Calculated properties

## beta-Si3N4 (P63/m), Al on Si's site next to Si on N's site, charge +2, C1 symmetry
r2SCAN results
mean distance from Al to 2 N neighbours (for the defect's Al): 1.804 Å
net spin moment: 0 μB